DFT results

r2SCAN run on MnSnF₆ (manganese tin fluoride) [R3̄, No. 148] finished: formation enthalpy = -2.8 eV per atom